Calculated properties

We ran PET-OMat-S (machine-learned potential) on Ta4RuFe3 in P4/mmm and found that its bulk modulus B_0 is 218 GPa.